DFT results

Formula	Symmetry	Case	Method	Remark	Result
monoclinic HfO2	P21/c	interstitial C, net spin 0 μB at charge +4 and 1 μB at charge +3, in a metastable form at charge +4	DD-r²SCAN	one charge is never the lowest (negative U); such values missed their lab check	relaxation energy in charge state +4, from the equilibrium geometry of charge state +3 2.31 eV; mean number of phonons emitted (Huang–Rhys factor) on relaxing in charge state +4 from the charge +3 geometry 54; effective phonon energy ħΩ in charge state +4, along the +4/+3 configuration coordinate 40 meV; relaxation energy in charge state +3, from the equilibrium geometry of charge state +4 2.15 eV; mean number of phonons emitted (Huang–Rhys factor) on relaxing in charge state +3 from the charge +4 geometry 43; effective phonon energy ħΩ in charge state +3, along the +4/+3 configuration coordinate 48 meV
β-Si₃N₄	P6₃/m, No. 176	Cᵢ, total magnetic moment 1 μB for q = -3 and 0 μB for q = -4, metastable configuration at q = -3	DFT-HSE06	one charge is never the lowest (negative U); the same atoms are lower as another defect; an unsure charge correction; such values missed their lab check	relaxation energy in charge state -3, from the equilibrium geometry of charge state -4 1.26 eV; mean number of phonons emitted (Huang–Rhys factor) on relaxing in charge state -3 from the charge -4 geometry 17; effective phonon energy ħΩ in charge state -3, along the -3/-4 configuration coordinate 66 meV; relaxation energy in charge state -4, from the equilibrium geometry of charge state -3 1.52 eV; mean number of phonons emitted (Huang–Rhys factor) on relaxing in charge state -4 from the charge -3 geometry 18; effective phonon energy ħΩ in charge state -4, along the -3/-4 configuration coordinate 81 meV